DFT results

Crystal & Space group & Case & Method & Result \\
\hline
Mo3Nb2W4 & P-3m1 & - & PET-OMAD-S (machine-learned potential) & atomic volume 15.9 A^3/atom \\
LaLuO3 & P3m1 & (11-20) surface, 5.6 Å film & PBEsol & E_vac − E_VBM 3.95 eV \\